r2SCAN with independent particles and HSEsol's gap, at long wavelengths run on CdTe3Zn2 in Cc, no. 9, gap: own, wavelength: 589, thickness: 500 finished: index of refraction n(λ → ∞) at the independent-particle level = 2.74, zero-frequency birefringence at the independent-particle level = 0.009
r2SCAN meta-GGA run on O2RbTl in R-3m, no. 166 finished: ρ = 7.94 g/cm³, ΔE vs. competing phases = -65 meV atom⁻¹, cohesive energy per atom = 3.25 eV atom⁻¹
HSE06 hybrid DFT run on B2Er2Na2O10Se in P21/c, no. 14 (remark: 4f levels left out) finished: calculated lowest direct bandgap = 4.51 eV
r2SCAN+rVV10 with independent particles and HSE06's gap, where absorption reaches 1 per μm run on AgAlTe2 in I-42d, no. 122 finished: threshold energy hν for an absorption coefficient of 1 per micron = 2.30 eV
r2SCAN meta-GGA run on HoPt in Pnma, no. 62 finished: r2SCAN-calculated λ × mean-squared phonon energy = 34 meV², r2SCAN logarithmically averaged phonon energy ħω_log = 9.4 meV, defect-free depairing current density jdp = 0.00 MA/cm²
r2SCAN meta-GGA run on Al2MnRh in I4/mmm, no. 139 finished: largest atom-resolved magnetic moment = 3.37 μ_B, magnetization = 0.00 T, magnitude of the spin polarization at the Fermi level = 0.00 %, E(lowest non-FM order) − E(FM) = -121 meV per magnetic atom
isotropic Eliashberg theory in r2SCAN run on MgSc2Si2 in P4/mbm, no. 127 finished: r2SCAN-based isotropic Migdal–Eliashberg critical temperature corrected for spin-orbit interaction where applicable = 0.0 K
r2SCAN+U run on Sr2Cu(OH)6 in P21/c finished: modulus of rigidity = 34 GPa, E-modulus = 86 GPa
r2SCAN, of the electrons alone, at long wavelengths run on Sc2S3 in Fddd finished: optical birefringence = 0.044, RI = 2.660
r2SCAN+rVV10 run on InPt2Sb in P-6m2, no. 187 finished: spectral width of the hyperbolic region = 0.00 eV, chroma √(a*² + b*²) = 3, L* value = 78.6, a* = 2, b* = 2, minimum ħω_p over polarizations = 4.64 eV
phonons alone in r2SCAN, at 300 K run on CV2 in P-3m1, no. 164 finished: r2SCAN electron mean free path at 300 K, including any spin-orbit correction = 10.5 nm, intrinsic (phonon-limited) resistivity ρe-ph at T = 300 K (r²SCAN plus SOC correction, if any) = 24.18 uOhm cm
Boltzmann equation in r2SCAN run on O6RbSe2Y in Pnma, no. 62 finished: off-diagonal fraction κOD/κL at 300 K (BTE, r2SCAN) = 30.49 %, κph anisotropy ratio (max/min, 300 K, r2SCAN-BTE) = 2.53, smallest principal value of the lattice thermal conductivity tensor at 300 K calculated with the r²SCAN functional = 0.70 W/m-K, mean phonon Γ/ω at 300 K (r2SCAN BTE) = 4.61 %, BTE-calculated mean phonon thermal conductivity κph at 300 K using the r²SCAN functional = 1.14 W/m-K